DFT results

| crystal | space group | case | measured | method | remark | formation enthalpy [eV/atom] |
|---|---|---|---|---|---|---|
| CdSc4Ir2 | R-3m | - | - | optB86b-vdW | doubtful: it includes the strain energy of another functional's geometry | -0.71 |
| PbCdSe2 | P3m1 | - | - | DFT-LDA | doubtful: it includes the strain energy of another functional's geometry | -0.41 |
| SrLiP | P63/mmc | - | - | MACE-MPA-0 (machine-learned potential) | - | -0.98 |
| CaSn2O5 | C2/c | - | - | SevenNet-l3i5 (machine-learned potential) | - | -1.93 |
| Cu2CaGeS2Se2 | C2 | - | - | DFT-LDA | doubtful: it includes the strain energy of another functional's geometry | -0.70 |
| B5AlN4P2 | R3 | - | - | GGA-PBEsol | - | -0.66 |
| MgLi2SiSe4 | I-42m | - | - | r²SCAN | - | -1.14 |
| Cu2HgSiSeS2Te | Cm | - | - | SevenNet-l3i5 (machine-learned potential) | - | -0.28 |
| Ge4Si7C | P3m1 | - | - | PET-MAD-S 1.6 (machine-learned potential) | - | 0.21 |
| KInSe2 | R-3m | - | - | r²SCAN | - | -1.06 |
| NbV2CrN4 | Cmmm | - | - | r²SCAN | doubtful | -1.09 |
| MnGa2Al6 | P-62m | P-62m order with 67% unlike pairs | - | HSE | not the ground state; doubtful: it includes the strain energy of another functional's geometry | 0.24 |
| Pt2PdSe6 | P-31c | - | - | OFR2 | doubtful: it includes the strain energy of another functional's geometry | -0.40 |
| monoclinic zinc tungsten oxide | - | - | formation enthalpy -293 kcal/mol, or -2.12 eV/atom (298 K) | DFT-LDA | doubtful: it includes the strain energy of another functional's geometry | -2.29 |
| BaMgBiF | P4/nmm | - | - | r²SCAN | - | -2.11 |
| Fe13CoIr2 | P4/mmm | - | - | GGA-PBEsol | - | 0.00 |